Calculated properties

DFT-r2SCAN gives La5Sc4Pt4 [I4/m] an electrons per atom (filled shells, La 5d) of 2.2, a band centre from the Fermi level (filled shells, La 5d) of -1.71 eV, an electrons per atom (filled shells, La 4f) of 0.2, a band centre from the Fermi level (filled shells, La 4f) of -1.59 eV, an electrons per atom (filled shells, Sc 3d) of 1.8 and a band centre from the Fermi level (filled shells, Sc 3d) of -1.77 eV.
DFT-r2SCAN predicts that YSc<sub>2</sub>Ni<sub>9</sub> [R-3m] has a field gradient Vzz (Y) of 6.35 ×10²¹ V/m², a field gradient's asymmetry (Y) of 0.00, a field gradient Vzz (Sc) of 0.41 ×10²¹ V/m², a field gradient's asymmetry (Sc) of 0.00, a quadrupole coupling size (Sc) of 2.19 MHz and a highest NQR line (Sc) of 0.470 MHz.